rev-vdW-DF2 gives an ordered monolayer of the phosphonic acid C11H26NO3P (R-PO(OH)2 → RPO3H* + ½ H2, R = 11-aminoundecyl) on clean W(110) single-crystal surface (4.04 molecules per nm², 2 per cell) (remark: this kind of calculation missed its lab check) a monolayer thickness (from the uncoated surface's top atom to the molecules', not counting H) of 14.4 Å.
rev-vdW-DF2 predicts that an ordered monolayer of the aminosilane C12H29NSi (O-H* + R-SiMe2(NMe2) → O-SiMe2R* + HNMe2, R = octyl) on hydroxylated monoclinic HfO2(-111), with 2.3 terminal OH and 2.3 bridging OH per nm² (2.29 molecules per nm², 1 per cell) (remark: this kind of calculation missed its lab check) has a monolayer thickness (from the uncoated surface's top atom to the molecules', not counting H) of 6.3 Å.
rev-vdW-DF2 gives an ordered monolayer of the aminosilane C10H12F5NSi (O-H* + R-SiMe2(NMe2) → O-SiMe2R* + HNMe2, R = pentafluorophenyl) on (0001) plane of low quartz (α-SiO2) with a silanol number of 9.7 OH/nm² (all geminal) (3.25 molecules per nm², 2 per cell) (remark: this kind of calculation missed its lab check; includes a rearrangement of the surface) a monolayer thickness (from the uncoated surface's top atom to the molecules', not counting H) of 7.2 Å.
rev-vdW-DF2 predicts that an ordered monolayer of the amine C4H11N (R-NH2 → RNH2*, R = butyl) on adsorbate-free rutile-type SnO2(110) (3.11 molecules per nm², 2 per cell) (remark: this kind of calculation missed its lab check; sensitive to the slab's thickness) has a monolayer thickness (from the uncoated surface's top atom to the molecules', not counting H) of 3.4 Å.
rev-vdW-DF2 predicts that an ordered monolayer of the silanetriol C12H25F3O3Si (O-H* + R-Si(OH)3 → O-Si(OH)2R* + H2O, R = 12,12,12-trifluorododecyl) on hexagonal 4H-SiC(0001) with one OH per top-layer Si (4.88 molecules per nm², 2 per cell) (remark: this kind of calculation missed its lab check; on the hexagonally stacked one of this polytype's two terraces; the silanes aren't cross-linked) has a monolayer thickness (from the uncoated surface's top atom to the molecules', not counting H) of 16.6 Å.
rev-vdW-DF2 gives an ordered monolayer of the thiol C10H5F17S (R-SH → RS* + ½ H2, R = 1H,1H,2H,2H-perfluorodecyl) on clean Cu(110) single-crystal surface (3.19 molecules per nm², 2 per cell) (remark: this kind of calculation missed its lab check; without the metal adatoms that real thiolates bind) a monolayer thickness (from the uncoated surface's top atom to the molecules', not counting H) of 12.5 Å.
rev-vdW-DF2 predicts that an ordered monolayer of the alcohol C4H10O (R-OH → RO* + ½ H2, R = butyl) on clean Ag(111) single-crystal surface (4.63 molecules per nm², 1 per cell) (remark: this kind of calculation missed its lab check) has a monolayer thickness (from the uncoated surface's top atom to the molecules', not counting H) of 5.6 Å.
rev-vdW-DF2 gives an ordered monolayer of the thiol C10H5F17S (R-SH → RS* + ½ H2, R = 1H,1H,2H,2H-perfluorodecyl) on clean (110) facet of NiAl (2.47 molecules per nm², 2 per cell) (remark: this kind of calculation missed its lab check) a monolayer thickness (from the uncoated surface's top atom to the molecules', not counting H) of 10.9 Å.
rev-vdW-DF2 gives an ordered monolayer of the thiol C7H8S (R-SH → RS* + H*, R = benzyl, H* on a surface anion) on bare (101) surface of anatase TiO2 (5.17 molecules per nm², 2 per cell) (remark: this kind of calculation missed its lab check; protons moved, so the layer isn't quite the equation's product) a monolayer thickness (from the uncoated surface's top atom to the molecules', not counting H) of 6.9 Å.
rev-vdW-DF2 predicts that an ordered monolayer of the carboxylic acid C13H26O2 (R-COOH → RCOO* + H*, R = dodecyl, H* on a surface anion) on clean (10-10) facet of GaN (3.04 molecules per nm², 1 per cell) (remark: this kind of calculation missed its lab check) has a monolayer thickness (from the uncoated surface's top atom to the molecules', not counting H) of 10.6 Å.
rev-vdW-DF2 gives an ordered monolayer of the phosphonic acid C18H39O3P (R-PO(OH)2 → RPO3H* + ½ H2, R = octadecyl) on clean (100) facet of TiN (4.48 molecules per nm², 2 per cell) (remark: this kind of calculation missed its lab check) a monolayer thickness (from the uncoated surface's top atom to the molecules', not counting H) of 21.0 Å.
rev-vdW-DF2 predicts that an ordered monolayer of the thiol C11H25NS (R-SH → RS* + ½ H2, R = 11-aminoundecyl) on clean (110) facet of RuAl (3.99 molecules per nm², 1 per cell) (remark: this kind of calculation missed its lab check; r2SCAN+rVV10's magnetism here may be an artefact) has a monolayer thickness (from the uncoated surface's top atom to the molecules', not counting H) of 12.6 Å.
rev-vdW-DF2 gives an ordered monolayer of the thiol C4H10S (R-SH → RS* + ½ H2, R = butyl) on bare Ti(0001) (4.49 molecules per nm², 1 per cell) (remark: this kind of calculation missed its lab check; r2SCAN+rVV10's magnetism here may be an artefact; without spin, though the layer may be magnetic) a monolayer thickness (from the uncoated surface's top atom to the molecules', not counting H) of 6.1 Å.
rev-vdW-DF2 gives an ordered monolayer of the carboxylic acid C7H6O2 (R-COOH → RCOO* + ½ H2, R = phenyl) on clean Rh(111) single-crystal surface (4.6 molecules per nm², 2 per cell) (remark: this kind of calculation missed its lab check) a monolayer thickness (from the uncoated surface's top atom to the molecules', not counting H) of 7.0 Å.
rev-vdW-DF2 predicts that an ordered monolayer of the thiol C12H26S (R-SH → RS* + H*, R = dodecyl, H* on a surface anion) on bare MgO(100) (3.25 molecules per nm², 2 per cell) (remark: this kind of calculation missed its lab check; protons moved, so the layer isn't quite the equation's product) has a monolayer thickness (from the uncoated surface's top atom to the molecules', not counting H) of 11.2 Å.
rev-vdW-DF2 gives an ordered monolayer of the thiol C7H8S (R-SH → RS* + ½ H2, R = benzyl) on clean Mo(110) single-crystal surface (3.58 molecules per nm², 1 per cell) (remark: this kind of calculation missed its lab check) a monolayer thickness (from the uncoated surface's top atom to the molecules', not counting H) of 6.1 Å.